DFT results

compound  system  theory  remark  smallest bonded Ti–N distance [Å]  longest Ti–N bond [Å]  surface–adsorbate Ti–Ga bond length [Å]
clean TiN(100) surface  surface Ti atom (bonded to 5 N, and to Ga of the adsorbate; 0.1 Å below the adsorbate-free surface's top heavy atom) beside the adsorbed product of the step GaEt3 → GaEt2* + Et*, surface coverage 0.86 nm⁻²  r²SCAN+rVV10  the product may have lower forms  2.03  2.25  2.59